When the (101) facet of tetragonal Ta2Nb2Mn intermetallic in No. 139 (12.4 Å thick film) is calculated with r2SCAN, the calculated band-gap energy is 0.00 eV.
We ran DD-RSH-CAM on rhombohedral CaMnC2O6 in No. 148 and found that its calculated width of the largest electronic gap close to E_F is 8.499 eV, its calculated ε(lowest unoccupied) − ε(highest occupied) is 8.499 eV and its largest on-site spin moment is 4.702 μB.
When hexagonal Sc2NS in No. 194 is calculated with r2SCAN, the enthalpy of formation is -2.15 eV per atom.
When monoclinic Li8TeSe3O16 in No. 3 is calculated with SCAN, the volume is 9.9 Å³ per atom.
When Rh4Co5 in I4/mmm is calculated with WC, the D(E) averaged from about 0.2 eV below to about 0.2 eV above E_F is 1.426 states/eV per atom, the spin polarization P close to the Fermi level is -14.20 % and the largest on-site spin moment is 1.603 μB.
When iridium at the cadmium position (Ir_Cd) in rhombohedral CdCN2 in No. 166 (substitution level 1/8) is calculated with BEEF-vdW (remark: doubtful), the total magnetization of the cell is 0.483 μB and the largest on-site spin moment is 0.142 μB.
As measured, SnO2 (P42/mnm) has an electron affinity of 4.8 eV. When the (101) surface of rutile SnO2 in P42/mnm (8.0 Å film) is calculated with LDA, the EA is 6.69 eV.
We ran PET-OMat-S (machine-learned potential) on tetragonal magnesium mercury zinc selenide (Mg2HgZnSe4) in No. 121 and found that its elastic stiffness c44 is 24.41 GPa, its Poisson's ratio from the Hill-averaged bulk and shear moduli is 0.331, its aggregate compressional wave velocity V_P is 3.809 km s⁻¹, its transverse elastic wave velocity in the polycrystal is 1.915 km s⁻¹ and its Debye temperature from elastic wave velocities is 213.3 K.
We ran HSE06+D3(BJ) on gallium at the tantalum position (Ga_Ta) (14-fold site) in tetragonal tantalum selenide (Ta2Se) in No. 129 (substitution level 1/16) and found that its D(E) averaged from about 0.4 eV below to about 0.4 eV above E_F is 0.339 states/eV per atom.
We ran r2SCAN on orthorhombic indium gallium aluminum antimonide (InGaAl2Sb4) in No. 38 and found that its a is 4.427 Å, its lattice constant b is 8.868 Å and its c is 24.96 Å.
We ran PBEsol on rhombohedral Rh4Co intermetallic in No. 166 and found that its D(E) averaged from about 0.2 eV below to about 0.2 eV above E_F is 1.283 states/eV per atom, its spin polarization P close to the Fermi level is -9.34 % and its largest on-site spin moment is 1.721 μB.
When orthorhombic YAu3 intermetallic in No. 59 is calculated with WC, the enthalpy of formation is -0.76 eV per atom.
We ran HSE06 on zirconium at the yttrium position (Zr_Y) in monoclinic YInGeS4 in No. 4 (substitution level 1/4) and found that its a is 6.465 Å, its lattice constant b is 6.658 Å, its c is 8.691 Å, its average distance from the dopant site to its 7 nearest neighbors is 2.730 Å and its volume change per atom is -1.509 %.
When the (100) surface of SrTiN2 in P4/nmm (9.6 Å film) is calculated with r2SCAN, the surface energy γ is 1.38 J m⁻².
We ran DD-r²SCANH on monoclinic K2TeSe3 in No. 14 and found that its calculated width of the largest electronic gap close to E_F is 3.349 eV and its calculated ε(lowest unoccupied) − ε(highest occupied) is 3.349 eV.
We ran r2SCAN on cadmium at the calcium position (Cd_Ca) in hexagonal Sr3Ca2Al5Sn intermetallic in No. 187 (doped with 25% cadmium) and found that its a is 5.692 Å, its c is 10.75 Å, its average distance from the dopant site to its 16 nearest neighbors is 3.756 Å and its volume change per atom is -0.891 %.